First-principles data

Formula, Symmetry, Case, Theory, Result
CdAsP, I212121, -, r2SCAN+rVV10, volume per atom 23.4 Å^3/atom
Ir₅Ge₇, "I4mm, no. 107", -, DFT (r2SCAN), D_calc 12.34 g cm⁻³; energy relative to competing phases 67 meV atom⁻¹; atomisation energy per atom 5.50 eV per atom; DOS at the Fermi level 0.44 per eV per atom
Ti₃GeO₈, "C222, no. 21", Al_Ge, "r2SCAN, against HSE06's band edges", "donor transition level below the conduction band minimum 3.11 eV; acceptor charge transition level referenced to the VBM 0.85 eV; trap depth of the deepest defect level, relative to the nearest band edge 0.85 eV"
Sr6Nb7O21, R-3, -, DFT (r2SCAN), bulk elastic modulus 194 GPa